Simulation summary

## the reaction C6H6* + O* → cyclo[CCHCHCHCHCH]* + OH* on Rh(100)
harmonic transition-state theory on r2SCAN+rVV10//rev-vdW-DF2 results
remark: the same calculation in rev-vdW-DF2 missed its lab check on barriers
log10 of the forward rate constant in s⁻¹ (200 °C, per site at unit coverages): -1.3
log10 of the forward rate constant in s⁻¹ (300 °C, per site at unit coverages): 1.0
log10 of the forward rate constant in s⁻¹ (400 °C, per site at unit coverages): 2.6
log10 of the backward rate constant in s⁻¹ (300 °C, per site at unit coverages): 9.0